Calculated properties

| Crystal | Space group | Functional | Result |
|---|---|---|---|
| CaLa12In3 | P4/mmm | r2SCAN | resistivity times mean free path along worst axis 35.5 ×10⁻¹⁶ Ω m²; spin polarisation of current -5 % |
| orthorhombic LaMgIr | Pnma | r2SCAN | resistivity times mean free path along worst axis 30.3 ×10⁻¹⁶ Ω m² |
| Pd2AgBi2 | Immm | r2SCAN | resistivity times mean free path along worst axis 19.0 ×10⁻¹⁶ Ω m² |
| Mn2Ge | P63/mmc | r2SCAN | resistivity times mean free path along worst axis 34.4 ×10⁻¹⁶ Ω m² |
| rhombohedral MgRh3Si7 | R-3c | r2SCAN | resistivity times mean free path along worst axis 28.0 ×10⁻¹⁶ Ω m² |
| monoclinic FePtSe4 | C2/m | r2SCAN+rVV10 | resistivity times mean free path along worst axis 56.0 ×10⁻¹⁶ Ω m² |
| Ti4Al2ON | P-3m1 | r2SCAN | resistivity times mean free path along worst axis 28.7 ×10⁻¹⁶ Ω m² |
| Pd8In2P | Immm | r2SCAN | resistivity times mean free path along worst axis 19.7 ×10⁻¹⁶ Ω m² |
| tetragonal ScMgGa2 | P4/mmm | r2SCAN | resistivity times mean free path along worst axis 15.2 ×10⁻¹⁶ Ω m² |
| tetragonal La3Mn2Si2N3 | I4/mmm | r2SCAN | resistivity times mean free path along worst axis 252 ×10⁻¹⁶ Ω m² |
| tetragonal Mg2Pt2In | P4/mbm | r2SCAN | resistivity times mean free path along worst axis 21.3 ×10⁻¹⁶ Ω m² |
| orthorhombic ZrFe6Ge6 | Immm | r2SCAN | resistivity times mean free path along worst axis 41.5 ×10⁻¹⁶ Ω m² |
| monoclinic La2Ag3Sn2 | C2/m | r2SCAN | resistivity times mean free path along worst axis 32.1 ×10⁻¹⁶ Ω m² |
| rhombohedral Y2NbRh3 | R-3m | r2SCAN | resistivity times mean free path along worst axis 13.4 ×10⁻¹⁶ Ω m² |
| orthorhombic Pt2Cu3Au3 | Immm | r2SCAN | resistivity times mean free path along worst axis 11.4 ×10⁻¹⁶ Ω m² |
| NiCuAl | Pnma | r2SCAN | resistivity times mean free path along worst axis 16.3 ×10⁻¹⁶ Ω m² |
| LaAgGa | P-6m2 | r2SCAN | resistivity times mean free path along worst axis 29.3 ×10⁻¹⁶ Ω m² |
| orthorhombic La2Ag4Al5 | Immm | r2SCAN | resistivity times mean free path along worst axis 39.5 ×10⁻¹⁶ Ω m² |
| rhombohedral Li2BaCu2P2 | R-3m | r2SCAN | resistivity times mean free path along worst axis 71.1 ×10⁻¹⁶ Ω m² |
| AgZn4Ga | C2/c | r2SCAN | resistivity times mean free path along worst axis 14.5 ×10⁻¹⁶ Ω m² |
| rhombohedral Th2Co17 | - | r2SCAN | resistivity times mean free path along worst axis 18.1 ×10⁻¹⁶ Ω m²; spin polarisation of current 74 % |
| trigonal KTi3Si2O(PO4)6 | P-31c | r2SCAN+U | resistivity times mean free path along worst axis 861 ×10⁻¹⁶ Ω m²; spin polarisation of current 100 % |
| NbRhPt3 | Cmcm | r2SCAN | resistivity times mean free path along worst axis 18.0 ×10⁻¹⁶ Ω m² |
| TaRuRhGe | I-4m2 | r2SCAN | resistivity times mean free path along worst axis 59.8 ×10⁻¹⁶ Ω m² |